Computed values

Calculations on a neutral Se antisite on the Ga site (Se<sub>Ga</sub>) in a sheet of Ga1 Ni5 Se2 (supercell size: 32 atoms) with r²SCAN yield a work function of 4.7 eV.